Simulation summary

[r²SCAN] Y3Ru (Pnma), (001) surface, ending in Ru over Y: outward displacement of the outermost Ru atoms relative to the slab centre = -0.64 angstrom
[DD-RSH-CAM] SrS2C2N2 (C2/c), interstitial sulfur: (+1/+2) defect level above the top of the valence band = 1.21 eV, (+1/+2) defect level below the bottom of the conduction band = 5.32 eV, (0/+1) defect level above the top of the valence band = 1.25 eV, (0/+1) defect level below the bottom of the conduction band = 5.28 eV, (-1/0) defect level above the top of the valence band = 4.25 eV, (-1/0) defect level below the bottom of the conduction band = 2.27 eV
[r²SCAN] arsenopyrite-type RhP2 (P21/c), (100) face, outermost layer P, subsurface Rh: surface LUMO depth below the bulk conduction band minimum = 0.39 eV, isotropic part of the surface stress tensor (positive for tension) = 0.9 N/m
[HSE06] Ga3Cu3SiSe8 (P-4), interstitial hydrogen atom: (-1/+1) defect level above the top of the valence band = 1.20 eV, (-1/+1) defect level below the bottom of the conduction band = 0.78 eV
[r²SCAN+rVV10 with HSE06 band edges] GaTeF (Pm), cobalt incorporated on the gallium sublattice, Wyckoff 1b, (x, y, z) = (0.14, 0.5, 0.52): number of unpaired electrons per defect of charge +1 = 1, number of unpaired electrons per defect of charge -1 = 3, number of unpaired electrons per defect of charge -2 = 2
[r²SCAN] ordered Ba0.5Sr0.5O2 (C2/m), (001) face, outermost layer SrO2, subsurface O, from the bulk band edges: VBM depth below vacuum = 3.6 eV
[r²SCAN+U] Sr6YFeB6O18 (R-3): B–O nearest-neighbor distance = 1.36 angstrom, Fe–O nearest-neighbor distance = 2.03 angstrom, Y–O nearest-neighbor distance = 2.27 angstrom, Sr–O nearest-neighbor distance = 2.53 angstrom
[r²SCAN+rVV10] Sr2CaN (Immm): V/N = 32 Å³/atom
[HSE06] m-HfO2, complex of lutetium incorporated on the hafnium sublattice and strontium incorporated on the hafnium sublattice (remark: the host may rearrange around Lu_Hf–Sr_Hf(0)): total spin moment for q = 0 = 1 μ_B
[DD-RSH-CAM] CuY3GeSe7 (P63), vacancy on the selenium sublattice, direct coordinates 0.09 0.57 0.75, Wyckoff symbol 6c (remark: further charges may be stable): (0/+2) defect level above the top of the valence band = 0.91 eV, (0/+2) defect level below the bottom of the conduction band = 1.41 eV
[r²SCAN] Al2CaAs2O7 (R32), (10-11) face, outermost layer a half layer of Ca, subsurface O, from the bulk band edges: E_vac − E_CBM = 1.1 eV
[HSE06] AgS2O6F2 (P21/c), (100) face, outermost layer O, subsurface SO, from the bulk band edges: E_vac − E_CBM = 7.7 eV